Computed values

| Crystal | Space group | Theory | Elastic Debye temperature [K] |
|---|---|---|---|
| Cu2SiSeTe2 | Cmc21 | GGA-PBEsol | 253.4 |